Simulation summary

Formula; Symmetry; System; Method; Remark; Result
AlInO₃; Cm; -; DFT (PBEsol); -; average nearest-neighbor distance around In (CN = 4) 2.085 Å
Bi₂GeTe₄; R3m; freestanding sheet, 1 layer; hybrid DFT (HSE06); doubtful; ionization energy 4.83 eV